Relaxed structures from a DFT study of the gas-phase oxidative addition Mo(C6H6)(CO)2 + HCl → MoH(C6H6)Cl(CO)2

They can include metastable forms and fragments. Learned potentials proposed many of the starting structures.

A free molecule (8 C, 1 Cl, 7 H, 1 Mo and 2 O atoms, singlet), relaxed in ωB97X-D3(BJ):
19
pbc="F F F"
Mo -0.375 0.301 -0.525
C 1.567 0.54 0.78
H 2.357 1.286 0.669
C 0.415 0.831 1.553
H 0.301 1.795 2.046
C -0.549 -0.211 1.781
H -1.414 0.003 2.411
C -0.482 -1.418 1.096
H -1.254 -2.175 1.234
C 0.558 -1.608 0.121
H 0.614 -2.533 -0.451
C 1.64 -0.668 0.072
H 2.485 -0.853 -0.593
C 0.002 1.894 -1.682
O 0.243 2.795 -2.341
C -1.72 -0.497 -1.791
O -2.466 -0.981 -2.504
Cl -2.355 1.647 0.062
H 0.433 -0.148 -1.94

The reactants' complex (8 C, 1 Cl, 7 H, 1 Mo and 2 O atoms, singlet), relaxed in ωB97X-D3(BJ):
19
pbc="F F F"
Mo 0.564 -0.127 0.155
C -0.736 0.315 -1.609
H -0.436 0.295 -2.658
C -0.646 1.542 -0.872
H -0.292 2.454 -1.353
C -1 1.536 0.501
H -0.886 2.453 1.085
C -1.459 0.36 1.145
H -1.725 0.371 2.202
C -1.537 -0.853 0.383
H -1.858 -1.775 0.871
C -1.252 -0.861 -1.007
H -1.34 -1.783 -1.583
C 1.993 -0.515 -1.158
O 2.767 -0.756 -1.981
C 1.1 -1.8 1.067
O 1.337 -2.811 1.574
Cl 2.145 1.296 1.612
H 3.259 0.658 1.624
